Within HISS, fluorine substituting for oxygen in amorphous gallium zinc oxide with Ga:Zn = 1:1 (at an O site originally bonded to Ga at 1.89 Å, Zn at 1.94 Å, Zn at 1.97 Å, Zn at 2.05 Å) (remark: a learned potential made the glass; not checked against measurements; one site in one model; includes a lasting rearrangement of the glass) is found to have a charge-state transition level (-1/+1) under the CBM of 0.49 eV.
Within HSE06, the +2 charge state of the peroxide created when holes self-trap in an amorphous InGaZnO4 model cooled at 3 K/ps (on atoms within a few Å of an O site at the top of the valence band, originally bonded to Zn at 1.89 Å, Zn at 1.94 Å, Zn at 1.99 Å, Zn at 2.10 Å) (remark: a learned potential made the glass; not checked against measurements, and a related check on crystals missed; one site in one model) is found to have a charge-state transition level (0/+2) under the CBM of 1.45 eV and a charge-state transition level (0/+2) referenced to the VBM of 1.04 eV.